Relaxed structures from a DFT study of interstitial Cr in InAlP2 (P-4m2)

They can include metastable forms and reference structures, such as a clean host or a free molecule. Learned potentials proposed many of the starting structures, and made any amorphous part.

A periodic cell (Al12CrIn12P24, charge +3, net moment 3 μB), relaxed in DD-RSH-CAM:
49
Lattice="-4.0164 -8.0328 -5.6938 4.0164 -8.0328 5.6938 -8.0328 4.0164 5.6938" pbc="T T T"
Al -6.105 -5.934 -2.851
Cr -4.046 -8.038 -2.838
P -2.018 -8.032 -1.577
P -2.043 -12.093 -1.545
P -6.046 -8.033 -1.526
P -6.019 -3.998 -1.532
P -2.03 -3.98 -1.549
In -8.023 -4.001 0.012
In -4.021 -4.017 0.009
In -3.972 -8.03 0.188
P -7.998 -6.007 1.545
P -7.994 -1.995 1.535
P -4.035 -2.007 1.54
P 0.007 -14.076 1.566
P -4.019 -10.088 1.58
P -0.025 -10.093 1.564
P -4.026 -5.979 1.592
P -0.026 -5.968 1.561
P 0.004 -1.999 1.564
Al -6.031 -10.043 2.843
Al -2.09 -2.1 2.847
Al -9.933 -1.921 2.839
Al -2.023 -10.04 2.872
Al -9.945 -6.115 2.851
Al -6.027 -6.032 2.877
Al -2.025 -6.027 2.873
Al -6.016 -2.015 2.851
P -5.966 -12.053 4.109
P -5.981 -8.051 4.133
P -1.999 -8.033 4.131
P 1.94 -8.04 4.091
P -6.051 -4.017 4.137
P -5.966 0.013 4.107
P -2.024 -4.038 4.162
In -8.012 -7.96 5.58
In -7.996 -0.071 5.569
In -3.986 -8.017 5.69
In -0.018 -8.037 5.694
In -4.038 -4.031 5.698
In -0.024 -4.018 5.697
In -7.932 -4.015 5.789
In -4.08 -0.015 5.773
P -4.014 -6.027 7.236
P -0.018 -6.029 7.223
P -4.015 -2.039 7.249
Al -6.009 -6.028 8.504
Al -2.01 -6.017 8.512
Al -6.022 -2.017 8.514
In -4.024 -4.014 11.167

A periodic cell (Al12CrIn12P24, charge +2, net moment 4 μB), relaxed in DD-RSH-CAM:
49
Lattice="-4.0164 -8.0328 -5.6938 4.0164 -8.0328 5.6938 -8.0328 4.0164 5.6938" pbc="T T T"
Cr -3.974 -8.037 -2.897
Al -6.049 -5.966 -2.847
P -1.993 -12.073 -1.556
P -1.993 -3.991 -1.561
P -6.019 -8.043 -1.513
P -1.934 -8.023 -1.51
P -5.985 -4.006 -1.539
In -3.989 -12.05 0
In -7.985 -4.006 0.011
In -3.983 -4.02 0.004
In -8.055 -8.046 0.075
In -3.977 -8.029 0.154
P 0.043 -14.025 1.526
P -7.968 -2 1.544
P -3.995 -2.009 1.537
P 0.027 -2.045 1.524
P -3.972 -10.081 1.578
P 0.027 -10.077 1.555
P -7.971 -6.007 1.556
P -3.978 -5.985 1.589
P 0.03 -5.98 1.56
Al -5.984 -10.042 2.844
Al -9.945 -6.08 2.844
Al -2.041 -2.08 2.848
Al -9.933 -1.944 2.834
Al -1.97 -10.043 2.863
Al -5.981 -6.021 2.872
Al -1.97 -6.029 2.865
Al -5.978 -2.018 2.852
P -5.934 -12.057 4.111
P -5.947 -8.043 4.128
P -1.963 -8.037 4.133
P 1.993 -8.037 4.093
P -5.997 -4.014 4.147
P -5.945 0.006 4.117
P -1.977 -4.036 4.157
In -7.976 -7.962 5.594
In -7.982 -0.066 5.591
In -3.954 -8.025 5.692
In 0.027 -8.037 5.69
In -3.987 -4.031 5.697
In -7.922 -4.009 5.771
P -3.972 -6.029 7.241
P 0.029 -6.03 7.225
P -3.972 -2.038 7.254
Al -5.976 -6.029 8.507
Al -1.967 -6.027 8.517
Al -5.982 -2.007 8.519
In -3.983 -4.006 11.197

A periodic cell (Al12CrIn12P24, charge +1, net moment 5 μB), relaxed in DD-RSH-CAM:
49
Lattice="-4.0164 -8.0328 -5.6938 4.0164 -8.0328 5.6938 -8.0328 4.0164 5.6938" pbc="T T T"
Cr -3.981 -8.029 -2.852
Al -6.028 -5.988 -2.853
P -1.98 -12.058 -1.564
P -1.982 -4.012 -1.567
P -6.055 -8.034 -1.519
P -1.902 -8.03 -1.514
P -5.989 -4.012 -1.547
In -3.98 -12.05 -0.007
In -7.991 -4.013 0.005
In -3.978 -4.017 -0.006
In -8.058 -8.039 0.064
In -3.978 -8.03 0.094
P 0.035 -13.994 1.501
P 0.036 -2.071 1.504
P -7.976 -2.002 1.543
P -3.987 -2.013 1.538
P -3.973 -10.067 1.564
P 0.037 -10.054 1.563
P -7.98 -6.014 1.56
P -3.975 -5.997 1.569
P 0.035 -6.011 1.562
Al -5.981 -10.043 2.846
Al -9.971 -6.053 2.844
Al -9.963 -1.978 2.831
Al -5.978 -2.017 2.844
Al -2.01 -2.049 2.843
Al -1.969 -10.044 2.856
Al -5.979 -6.022 2.857
Al -1.969 -6.026 2.856
P -5.957 -12.054 4.119
P -5.964 -8.035 4.126
P -1.966 -8.035 4.131
P 2.017 -8.04 4.111
P -5.977 -4.016 4.141
P -1.974 -4.026 4.146
P -5.968 -0.002 4.119
In -7.985 -7.964 5.625
In -7.99 -0.068 5.623
In -3.963 -8.028 5.691
In 0.033 -8.038 5.688
In -3.974 -4.022 5.698
In -7.919 -4.016 5.756
P -3.974 -6.028 7.244
P 0.03 -6.026 7.225
P -3.976 -2.024 7.261
Al -5.977 -6.032 8.525
Al -1.965 -6.026 8.526
Al -5.986 -2.011 8.535
In -3.98 -4.017 11.279

A periodic cell (Al12CrIn12P24, net moment 4 μB), relaxed in DD-RSH-CAM:
49
Lattice="-4.0164 -8.0328 -5.6938 4.0164 -8.0328 5.6938 -8.0328 4.0164 5.6938" pbc="T T T"
Al -2.012 -10.032 -2.85
Al -6.043 -6.037 -2.845
Al -2.002 -6.027 -2.798
P -2.044 -12.044 -1.573
P -6.016 -8.039 -1.562
P -5.983 -4.021 -1.577
P -2.009 -8.041 -1.549
P -2.001 -4.012 -1.547
In -0.085 -11.97 -0.001
In -4.018 -8.028 0
In 0 -8.02 0
In -7.937 -4.101 0.001
In -3.999 -4.024 0.011
In -0.078 -0.084 -0.005
P -4.014 -10.037 1.547
P -4.009 -2.009 1.545
P -0.008 -14.059 1.56
P -0.013 -10.012 1.571
P -8.027 -6.059 1.571
P -4.013 -6.031 1.559
P 0.002 -6.025 1.556
P -8.009 -2.008 1.557
P -0.005 -2.039 1.565
Al 1.999 -10.051 2.849
Al -6.026 -10.039 2.801
Al -6.013 -6.006 2.85
Al -2.004 -6.013 2.845
Al -2.024 -10.034 2.852
Al -5.994 -2.01 2.854
Al -2.014 -2.015 2.852
P -6.018 -12.061 4.133
P -6.025 -8.023 4.136
P -1.986 -8.022 4.127
P 1.979 -8.036 4.121
P -6.032 -4.011 4.14
P -2.016 -4.016 4.142
P -6.022 -0.007 4.139
Cr -6.018 -10.05 5.705
In -0.001 -8.028 5.705
In -3.937 -7.943 5.705
In -4.022 -4.005 5.688
In -0.018 -4.014 5.697
In -8.021 -0.016 5.691
In -4.008 -0.009 5.681
P -0.007 -6.018 7.248
P -4.028 -2.005 7.24
P -4.019 -5.985 7.272
Al -2.002 -6.044 8.545
Al -6.025 -2.006 8.537

A periodic cell (Al12CrIn12P24, charge +4, net moment 2 μB), relaxed in DD-RSH-CAM with forces of up to 0.10 eV/Å left:
49
Lattice="-4.0164 -8.0328 -5.6938 4.0164 -8.0328 5.6938 -8.0328 4.0164 5.6938" pbc="T T T"
Al -6.136 -5.914 -2.852
Cr -4.015 -8.034 -2.85
P -5.991 -8.035 -1.603
P -2.035 -8.034 -1.588
P -2.053 -12.097 -1.548
P -6.022 -3.991 -1.533
P -2.03 -3.974 -1.547
In -8.024 -3.99 0.012
In -4.028 -4.019 0.006
In -4.018 -8.033 0.216
P -7.981 -5.995 1.547
P -7.989 -1.992 1.539
P -4.044 -2.007 1.526
P 0.01 -14.091 1.59
P -4.021 -10.097 1.578
P -0.024 -10.099 1.59
P -4.026 -5.972 1.591
P -0.02 -5.965 1.58
P 0.003 -1.981 1.586
Al -6.025 -10.046 2.849
Al -9.935 -6.131 2.843
Al -2.12 -2.121 2.843
Al -6.013 -2.017 2.849
Al -9.92 -1.905 2.837
Al -2.033 -10.034 2.879
Al -6.018 -6.043 2.886
Al -2.031 -6.037 2.875
P -5.961 -12.05 4.115
P -5.982 -8.062 4.142
P -2.003 -8.034 4.133
P 1.941 -8.036 4.094
P -6.067 -4.019 4.131
P -5.943 0.025 4.094
P -2.037 -4.048 4.156
In -8.021 -7.918 5.562
In -7.99 -0.113 5.551
In -3.985 -8.015 5.693
In -0.02 -8.036 5.686
In -4.046 -4.042 5.697
In -0.036 -4.016 5.69
In -7.913 -4.021 5.823
In -4.111 -0.014 5.812
P -4.01 -6.029 7.238
P -0.024 -6.028 7.209
P -3.997 -2.05 7.242
Al -5.994 -6.02 8.508
Al -2.006 -5.998 8.506
Al -6.005 -2.02 8.514
In -4.021 -4.016 11.157

A periodic cell (Al12CrIn12P24, charge +6), relaxed in DD-RSH-CAM:
49
Lattice="-4.0164 -8.0328 -5.6938 4.0164 -8.0328 5.6938 -8.0328 4.0164 5.6938" pbc="T T T"
P -3.997 -6.192 -4.029
Cr -3.996 -8.039 -2.828
Al -6.142 -5.877 -2.84
P -5.836 -8.035 -1.644
P -2.154 -8.029 -1.634
P -2.054 -12.098 -1.538
P -5.992 -3.992 -1.501
P -2.022 -3.972 -1.536
In -8.002 -3.985 0.03
In -4.003 -4.014 0.033
In -4.006 -8.033 0.314
P -4.023 -1.997 1.535
P -4.004 -10.125 1.602
P -0.018 -10.121 1.627
P -7.955 -5.981 1.571
P -4.013 -5.949 1.619
P -0.016 -5.942 1.618
P -7.962 -1.992 1.553
P 0.016 -1.848 1.661
Al -9.883 -1.874 2.831
Al -6.009 -10.046 2.866
Al -2.025 -10.037 2.907
Al -9.899 -6.152 2.851
Al -5.999 -6.046 2.917
Al -2.028 -6.038 2.905
Al -2.129 -2.151 2.857
Al -5.987 -2.025 2.863
P -5.921 -12.048 4.127
P -1.995 -8.038 4.146
P 1.932 -8.04 4.096
P -6.07 -4.019 4.146
P -5.897 0.031 4.084
P -5.954 -8.07 4.156
P -2.021 -4.047 4.182
In -8.005 -7.82 5.505
In -7.959 -0.22 5.482
In -3.965 -8.007 5.718
In -0.018 -8.037 5.692
In -4.04 -4.045 5.711
In -0.026 -4.026 5.71
In -7.818 -4.021 5.917
In -4.184 -0.017 5.901
P -0.001 -6.039 7.218
P -3.985 -6.024 7.257
P -3.976 -2.063 7.266
Al -5.965 -6.023 8.51
Al -1.983 -5.986 8.511
Al -5.985 -2.021 8.525
In -4.01 -4.011 11.093

A periodic cell (Al12CrIn12P24, charge +6), relaxed in DD-RSH-CAM:
49
Lattice="-4.0164 -8.0328 -5.6938 4.0164 -8.0328 5.6938 -8.0328 4.0164 5.6938" pbc="T T T"
Cr -3.992 -8.037 -2.836
Al -6.09 -5.911 -2.823
P -5.979 -8.036 -1.58
P -1.999 -8.029 -1.58
P -2.016 -12.101 -1.534
P -6.014 -3.979 -1.514
P -1.994 -3.964 -1.523
In -8.01 -3.987 0.013
In -4.003 -4.014 -0.025
In -3.992 -8.024 0.195
P 0.027 -14.084 1.603
P -4 -10.096 1.606
P -0.012 -10.096 1.594
P -7.97 -6.008 1.562
P -4.005 -5.962 1.631
P 0.001 -5.964 1.59
P -7.975 -1.961 1.577
P -4.024 -2.007 1.585
P 0.023 -1.99 1.601
Al -6.003 -10.061 2.871
Al -1.999 -10.037 2.881
Al -9.927 -6.136 2.86
Al -6.016 -6.038 2.895
Al -1.985 -6.028 2.878
Al -2.07 -2.126 2.871
Al -6.005 -2.011 2.89
Al -9.926 -1.889 2.862
P -5.95 -12.052 4.139
P -5.994 -8.058 4.139
P -1.988 -8.031 4.132
P 1.972 -8.036 4.114
P -6.08 -4.025 4.146
P -5.941 0.017 4.128
P -2.015 -4.059 4.178
In -3.983 -8.004 5.64
In -8.007 -7.935 5.599
In -7.974 -0.094 5.596
In -0.004 -8.039 5.655
In -4.045 -4.044 5.658
In -0.001 -4.019 5.672
In -7.923 -4.016 5.846
In -4.075 -0.035 5.794
P -4.001 -6.034 7.304
P 0 -6.034 7.261
P -3.988 -2.074 7.287
Al -6.022 -6.016 8.538
Al -6.012 -2.023 8.538
Al -1.98 -6.008 8.556
In -4.004 -4.018 11.185

A periodic cell (Al12CrIn12P24, charge +6, net moment 4 μB), relaxed in DD-RSH-CAM:
49
Lattice="-4.0164 -8.0328 -5.6938 4.0164 -8.0328 5.6938 -8.0328 4.0164 5.6938" pbc="T T T"
Cr -3.991 -8.033 -2.844
Al -6.094 -5.918 -2.817
P -5.972 -8.036 -1.579
P -2.005 -8.03 -1.575
P -2.016 -12.1 -1.535
P -6.015 -3.984 -1.514
P -1.995 -3.965 -1.521
In -8.013 -3.988 0.012
In -4.007 -4.015 -0.025
In -3.993 -8.025 0.195
P 0.026 -14.079 1.608
P -4 -10.096 1.606
P -0.012 -10.093 1.598
P -7.967 -6.008 1.565
P -4.003 -5.962 1.627
P 0.001 -5.969 1.592
P -7.977 -1.963 1.578
P -4.023 -2.007 1.583
P 0.025 -1.991 1.604
Al -6.003 -10.061 2.872
Al -2.001 -10.041 2.883
Al -9.921 -6.131 2.864
Al -6.009 -6.039 2.894
Al -1.988 -6.024 2.877
Al -2.072 -2.118 2.874
Al -6.004 -2.01 2.887
Al -9.923 -1.893 2.868
P -5.955 -12.052 4.141
P -5.992 -8.058 4.141
P -1.989 -8.03 4.127
P 1.966 -8.034 4.112
P -6.076 -4.024 4.144
P -5.939 0.016 4.128
P -2.013 -4.053 4.175
In -3.981 -8.007 5.642
In -8.009 -7.928 5.597
In -7.975 -0.102 5.594
In -0.008 -8.04 5.652
In -4.043 -4.048 5.654
In -0.003 -4.02 5.671
In -7.918 -4.017 5.843
In -4.074 -0.032 5.794
P -4.002 -6.031 7.304
P -0.002 -6.036 7.26
P -3.985 -2.072 7.285
Al -6.021 -6.018 8.539
Al -6.009 -2.022 8.534
Al -1.983 -6.009 8.557
In -4.01 -4.017 11.189
